Simulation summary

| Compound | Symmetry | Functional | Electron effective mass [m_e] |
|---|---|---|---|
| LaNiSb | No. 216 | LDA (VWN) | 0.52 |